First-principles data

compound & space group & system & method & result \\
\hline
Mg$_2$MnHgTe$_4$ & P3m1, No. 156 & on the lattice of Mg2CdHgTe4 & M11 & net magnetic moment μ 0.62 Bohr magnetons per atom \\
L12 NiAu$_3$ & Pm-3m, No. 221 & - & HSEsol & calculated band-gap energy 0.00 eV \\
Fr$_2$Li$_3$I$_2$Br$_3$ & C2/m, No. 12 & - & r2SCAN+D3(BJ)-ATM & average electron effective mass 0.33 m₀ \\
2H-niobium disulfide & P6$_3$/mmc, No. 194 & +3% uniaxial strain along [11-20] & PBEsol+DMFT & largest local d moment surviving at long times in the paramagnet 0.253 μ_B; largest unscreened (instantaneous) d-shell local moment 1.691 μ_B; m*/m$_{band}$ 1.178 \\